Measurements on RhAs2 (P21/c) find an optical gap of 1.15 eV (powder, 298 K, diffuse reflectance) and an optical gap of 1.15 eV (300 K, direct). With GW (G₀W₀@r2SCAN), we obtain for monoclinic rhodium diarsenide [#14] a calculated least direct gap of 0.67 eV, a calculated band gap with spin-orbit coupling of 0.52 eV and a calculated least direct gap with spin-orbit coupling of 0.67 eV.
With r2SCAN+rVV10 with HSE06 band edges, we obtain for KBiS2(11-20)/CdBr2(0001) [4H polytype] (remark: this method missed its lab check) a conduction offset (film less substrate) of 0.20 eV.